Simulation summary

YCuAl in #157, substitutional indium on the aluminum site (InAl), 1 in 9 by MACE-MPA-0 (machine-learned potential) => ΔE_sub 0.16 eV
Mo3Pd13 in #38, substitutional copper on the palladium site (CuPd) (site 1 of 7), 1 in 26 by DFT-HSE06 => ΔE_sub 0.26 eV
β-Sr2SiO4 in P21/c, Ru substituting for Sr (17-fold site), 1 in 8 by DFT-PBEsol => ΔE_sub 8.83 eV
Ta3Nb2TiC6 in P-1, Si substituting for C (next to 2 Nb, 3 Ta and 1 Ti), 1 in 12 by AM05 (remark: doubtful: it includes the strain energy of another functional's geometry) => ΔE_sub 3.31 eV
ordered Hg0.5Zn0.5Te in #1, substitutional aluminum on the zinc site (AlZn) (site 1 of 3), 1 in 6 by PET-OMAD-S+D3(BJ) (machine-learned potential) => ΔE_sub 0.08 eV
Ca3CoIn3Sn2 in #189, substitutional cadmium on the tin site (CdSn), 1 in 6 by DFT (LDA) (remark: doubtful: it includes the strain energy of another functional's geometry) => ΔE_sub 0.49 eV
stannite copper zinc germanium selenide in #121, substitutional iron on the copper site (FeCu), 1 in 8 by MACE-MPA-0 (machine-learned potential) => ΔE_sub 0.71 eV
Ba2Sr3Ga5Sn in #187, substitutional antimony on the tin site (SbSn), 1 in 4 by DFT-HSE06 (remark: doubtful) => ΔE_sub -0.92 eV
SrRh2Zn2 in #69, substitutional indium on the zinc site (InZn) (5-fold site), 1 in 12 by PET-MAD-S 1.6 (machine-learned potential) => ΔE_sub -0.36 eV
Ag2HgGeS3Se in #8, substitutional indium on the mercury site (InHg), 1 in 4 by DFT-HSE06 (remark: doubtful) => ΔE_sub -0.05 eV
Y2IrRh in Fm-3m, Ag substituting for Ir, 1 in 8 by SevenNet-l3i5 (machine-learned potential) => ΔE_sub 1.01 eV
CuPt-type PdAg, substitutional copper on the palladium site (CuPd), 1 in 16 by SOGGA => ΔE_sub 0.19 eV